crystal  theory  theoretical electronic band gap [eV]
scheelite-type sodium perrhenate  HSE06@PBE  5.18